DFT results

We ran transition-state theory on optB88-vdW//r2SCAN+rVV10 on MoCl5 adsorbed on amorphous Ta2O5 with 4.7 OH per nm² (1.27 nm² cell, gas at 10 Pa) (remark: not checked against measurements; includes a surface proton's move; one patch of a glass that a learned potential made; the slab has a lower form) and found that its log10 of the equilibrium fractional coverage by the intact molecule at 250 °C, ignoring reactions is 0.0. We ran r2SCAN + T-matrix and Boltzmann transport on Zn on Si's site in 3C-SiC [F-43m] (neutral, 2 unpaired electrons) (remark: this method missed its lab check; leaves out scattering by the defect's spin or reorientation; may not be converged in the phonon mesh; rough, as its spin state depends on the k-points) and found that its κ_lat(300 K) at a defect concentration of 1×10¹⁷ cm⁻³ is 500 W/m·K, its lattice thermal conductivity (LTC) with 1 × 10^18 defects/cm^3 at T = 300 K is 471 W/m·K, its phononic thermal conductivity at 300 K with 1 × 10¹⁹ defects per cubic centimetre is 365 W/m·K and its lattice thermal conductivity at 300 K for a defect concentration of 1 × 10²⁰ cm⁻³ is 194 W/m·K. We ran r²SCAN on the Σ21 (4-21)[11-2] symmetric tilt grain boundary in rock-salt ZrN and found that its minimum N-N separation is 2.96 angstrom, its minimum N–Zr interatomic distance is 2.14 angstrom and its minimum Zr-Zr separation is 3.01 angstrom. We ran optB88-vdW//rev-vdW-DF2 on I atom transfer from adsorbed SiCl2I2 to the Si-terminated NbSi2(10-12) surface, leaving SiCl2I* (remark: the same calculation in rev-vdW-DF2 missed its lab check; the saddle is mainly another motion than the bond's breaking) and found that its ETS − EIS, with the adsorbed reactant as initial state is 0.18 eV and its ETS − E(gas-phase reactant) is -0.57 eV. When substitutional Mg in body-centered cubic Mo is calculated with r²SCAN (remark: the same calculation in PBEsol missed its lab check), the principal value of the isotropic elastic dipole tensor, P (positive = expansive) is 1.1 eV. When the gas-phase reaction Cu(acnac)2 → Cu(acnac) + acnac (acnac: 4-methylamino-3-penten-2-onato) is calculated with a collision-limit estimate on r2SCAN-D4//PBE0-D3(BJ) (remark: not checked against measurements), the log10 of the upper-bound first-order rate constant (s⁻¹) in the high-pressure limit at 200 °C is -12.2, the log10 of the upper-bound first-order rate constant (s⁻¹) in the high-pressure limit at 300 °C is -6.4 and the log10 of the upper-bound first-order rate constant (s⁻¹) in the high-pressure limit at 400 °C is -2.4. We ran r²SCAN on an O atom (bonded to 2 In and 2 Zn; 3.21 Å from the defect) at an O vacancy (charge 0; the missing O was bonded to 2 In and 2 Zn; nearest metals Zn at 1.6 Å, Zn at 1.8 Å, In at 1.9 Å, In at 2.8 Å and Zn at 2.9 Å) in amorphous InZnO_x (In/Zn = 1/3) (remark: not checked against measurements; a learned potential made the glass; with the core hole its sign may differ) and found that its initial-state O 1s core-level binding energy shift relative to the O average in the defect-free film is 0.24 eV and its O 1s binding energy shift in the initial-state approximation, relative to the same atom without the defect is -0.03 eV. When the gas-phase electron-impact dissociative ionization e + (CH2SiH3)2 → SiH3CH2CH2SiH2⁺ + H + 2e (parent molecule: 1,4-disilabutane) is calculated with B2GP-PLYP-D3(BJ)//ωB97X-D3(BJ) (remark: not checked against measurements), the thermochemical onset at 0 K is 10.03 eV. When an O atom (bonded to 3 In and 1 Zn; 3.06 Å from the defect) at an O vacancy (charge 0; the missing O was bonded to 2 In and 1 Ga; nearest metals Ga at 1.6 Å, In at 1.9 Å, In at 2.6 Å, In at 3.5 Å and In at 3.7 Å) in In-Ga-Zn oxide (amorphous, 3:1:1 metal atomic ratio) is calculated with r²SCAN (remark: not checked against measurements; a learned potential made the glass; it may ionize in a larger cell; with the core hole its sign may differ), the initial-state O 1s core-level binding energy shift relative to the O average in the defect-free film is -0.46 eV and the O 1s binding energy shift in the initial-state approximation, relative to the same atom without the defect is -0.04 eV. When an In atom (neighbours O at 2.02, 2.11, 2.16, 2.20 and 2.26 Å; nearest metal Zn at 3.03 Å; 5.02 Å from the defect) at an O vacancy (charge +1; the missing O was bonded to 2 In and 2 Zn; nearest metals Zn at 1.9 Å, In at 2.2 Å, In at 2.3 Å, Zn at 2.5 Å and Zn at 3.2 Å) in a-InGaZnO4 (cooling rate 270 K/ps) is calculated with LAK on r2SCAN geometries (remark: not checked against measurements; a learned potential made the glass; the isotropic part lacks core polarization; this form is never the stable one in HSE06), the A_iso(¹¹⁵In) is 98.0 MHz, the principal ¹¹⁵In hyperfine coupling constant of least magnitude is 95.0 MHz, the middle eigenvalue of the In-115 hyperfine matrix (ordered by magnitude) is 95.0 MHz and the ¹¹⁵In hyperfine coupling tensor principal component (largest in magnitude) is 103 MHz. When gaseous PtO⁻ (doublet, anion of: platinum monoxide) is calculated with PBE0-D3(BJ)//ωB97X-D3(BJ), the ΔE_elec (quartet − doublet) is 0.28 eV. When the reaction [C6H4N3]* + Mo(CO)6 → [C6H4N3]Mo(CO)5* + CO at a full inhibitor layer of benzotriazole (bound by benzotriazole + NH2* → C6H4N3* + NH3; 3.4 per nm²), less one molecule per cell, on amorphous Si3N4 with 4.3 NH2 and 4.3 NH per nm² (1.16 nm² cell) is calculated with r2SCAN+rVV10 (remark: not checked against measurements; its edge-sharing tetrahedra may be unusually reactive; one patch of a glass that a learned potential made; the separated products may be too high; the slab has a lower form), the reaction energy between isolated reactants and isolated products is 0.56 eV. We ran r2SCAN+rVV10 on perovskite SrHfO3 with 1 Ta for Hf and 1 N for O in 8 formula units (lowest arrangement found, stress-free, space group P1, pseudocubic axes a ≤ b ≤ c) (remark: not checked against measurements) and found that its a-axis lattice constant is 4.056 angstrom, its unit cell parameter b is 4.061 angstrom, its unit cell parameter c is 4.092 angstrom, its formula unit volume Vfu is 67.41 Å³, its mean interoctahedral B–X–B bond angle is 158.5 deg and its maximum deviation from 90° of the angles between lattice vectors is 0.1 deg. When InAs (F-43m) with Cd on 6.25% of the In sites (1.1×10²¹ cm⁻³) (periodic array of neutral dopants, at the undoped r2SCAN+rVV10 lattice, site symmetry -43m) is calculated with r²SCAN (remark: not checked against measurements), the average first-shell distance around cadmium is 2.622 angstrom, the deviation of the cadmium position from the ideal site is 0.00 angstrom and the average bond length of the replaced host atom before doping is 2.634 angstrom. When the gas-phase reaction AsMe2(NMe2) → AsMe2 + NMe2 is calculated with r2SCAN-D4//PBE0-D3(BJ) (remark: not checked against measurements), the bond dissociation enthalpy at 298 K is 213.2 kJ mol⁻¹. When Sn_Ga + H near the interface of amorphous HfO2 on amorphous InGa3Zn2O8 (z = 1.4 Å into amorphous InGa3Zn2O8, with z = 0 at interface 1) is calculated with TASK (remark: one site in one model; a metastable level in HSE06; the glass itself may hold the carrier; the passivant doesn't stay bonded at the defect; the same calculation in HSE06 missed its lab check), the defect level (+1/0) above EV of a-InGa3Zn2O8 is 2.14 eV.